We ran r2SCAN on BaCuP2O7(0 1 0) [P-1] (2 O termination above Cu) and found that its outer atoms move out from slab middle (O) is -0.05 Å. When Mg4MnTe4Se(1 1 0) [I-4] (a half-occupied layer of Mn termination above Te) is calculated with r2SCAN+rVV10, the outer atoms move out from slab middle (Mn) is -2.60 Å. We ran r2SCAN on LiRuIn2(1 1 1) [Fm-3m] (a half-occupied layer of Li termination above In) and found that its outer atoms move out from slab middle (Li) is -0.04 Å. We ran r2SCAN on Sc2Hf3N4(10-10) [P-3m1] (ScHfN termination above HfN2) and found that its outer atoms move out from slab middle (Sc) is -0.20 Å, its outer atoms move out from slab middle (Hf) is -0.15 Å and its outer atoms move out from slab middle (N) is -0.26 Å. We ran r2SCAN on Rb2Li2GeO4(1 0 1) [P-1] (Li termination above 2 Rb) and found that its outer atoms move out from slab middle (Li) is -0.26 Å. When the (101) surface of BiOS [I4/mmm] (ending in Bi over O) is calculated with r2SCAN+rVV10, the outer atoms move out from slab middle (Bi) is -0.21 Å. When a (1 0 1) slab of zavaritskite (bismuthyl fluoride) [P4/nmm] (F termination above O) is calculated with r2SCAN, the outer atoms move out from slab middle (F) is -0.45 Å. We ran r2SCAN+rVV10 on CaBiS2F(1 1 2) [P4/nmm] (CaS termination above Bi) and found that its outer atoms move out from slab middle (S) is -0.03 Å and its outer atoms move out from slab middle (Ca) is -0.59 Å. When KBaAsO4(0 0 1) [Pnma] (Ba termination above 2 O) is calculated with r2SCAN, the outer atoms move out from slab middle (Ba) is -0.22 Å. We ran r2SCAN+rVV10 on CuAu-ordered InAlAs2(0 0 1) (a half-occupied layer of In termination above As) and found that its outer atoms move out from slab middle (In) is -1.18 Å. When the (101) surface of alpha-NaNH2 [Fddd] (ending in H over Na) is calculated with r2SCAN, the outer atoms move out from slab middle (H) is 0.00 Å. We ran r2SCAN on BaSr5O6(1 1 1) [C2/m] (Sr2O2 termination above BaSrO2) and found that its outer atoms move out from slab middle (O) is -0.18 Å and its outer atoms move out from slab middle (Sr) is -0.14 Å. We ran r2SCAN on Ba2MgB2S6(1 0 0) [C2/m] (S termination above Ba) and found that its outer atoms move out from slab middle (S) is 0.10 Å. When Ti2NbBi(0 0 1) [P4/mmm] (a half-occupied layer of Bi termination above Ti) is calculated with r2SCAN, the outer atoms move out from slab middle (Bi) is -0.02 Å. We ran r2SCAN on NiTi4S8(2 0 -1) [C2/m] (a half-occupied layer of Ni termination above 4 S) and found that its outer atoms move out from slab middle (Ni) is -0.69 Å. We ran r2SCAN on sodium tetrachlorozincate(0 1 0) [Pnma] (a half-occupied layer of Na termination above Cl) and found that its outer atoms move out from slab middle (Na) is -0.45 Å. We ran r2SCAN+rVV10 on In2Se5(1 1 -2) [C2/m] (Se termination above In) and found that its outer atoms move out from slab middle (Se) is -0.01 Å. When strontium zirconium selenide(1 0 1) [Pnma] (Se termination above Sr) is calculated with r2SCAN+rVV10, the outer atoms move out from slab middle (Se) is -0.01 Å. We ran r2SCAN on the (001) surface of Y2MoO6 [P42/mnm] (ending in Y over 2 O) and found that its outer atoms move out from slab middle (Y) is -0.42 Å. We ran r2SCAN on EuPdCd(0 0 1) [Pnma] (Cd termination above Pd) and found that its outer atoms move out from slab middle (Cd) is -0.02 Å. We ran r2SCAN on the (001) surface of GaVO4 [C2/m] (ending in 2 O over GaO) and found that its outer atoms move out from slab middle (O) is 0.05 Å. We ran r2SCAN+rVV10 on the (130) surface of BaYAuTeSe2 [Cmcm] (ending in Au over Ba) and found that its outer atoms move out from slab middle (Au) is -0.47 Å. We ran r2SCAN on Sr3Mg2In(10-10) [P-3m1] (Sr2MgIn termination above Sr2Mg2) and found that its outer atoms move out from slab middle (Mg) is -0.17 Å and its outer atoms move out from slab middle (In) is -0.52 Å. When Na2Mg2NiH6(1 1 0) [Pnma] (NaH termination above NaMg2H2) is calculated with r2SCAN, the outer atoms move out from slab middle (H) is 0.10 Å and the outer atoms move out from slab middle (Na) is 0.05 Å. We ran r2SCAN on Y3Zn4Ga4(1 0 0) [Immm] (Y3Zn4Ga4 termination above Y3Zn4Ga4) and found that its outer atoms move out from slab middle (Y) is -0.05 Å and its outer atoms move out from slab middle (Zn) is 0.03 Å. When 2H delafossite copper(I) aluminate(10-11) (a half-occupied layer of Al termination above O) is calculated with r2SCAN, the outer atoms move out from slab middle (Al) is -0.47 Å. When CrB-type LaGa(1 1 0) (La termination above Ga) is calculated with r2SCAN, the outer atoms move out from slab middle (La) is -0.34 Å. We ran r2SCAN on the (110) surface of CuInCr4S8 [F-43m] (ending in S over CrS and CuInCr2S4) and found that its outer atoms move out from slab middle (S) is 0.09 Å. We ran r2SCAN on Np2Co2In(1 1 0) [P4/mbm] (a half-occupied layer of In termination above Np) and found that its outer atoms move out from slab middle (In) is 0.01 Å. We ran r2SCAN on Ru7IrO16(0 1 0) [Immm] (4 O termination above Ru7IrO8) and found that its outer atoms move out from slab middle (O) is 0.01 Å. When MgIrP(0 0 1) [P2_1/c] (P termination above Mg) is calculated with r2SCAN, the outer atoms move out from slab middle (P) is 0.15 Å. When the (001) surface of Ga(SO4)F [C2/c] (ending in half a plane of Ga over O) is calculated with r2SCAN, the outer atoms move out from slab middle (Ga) is -1.65 Å.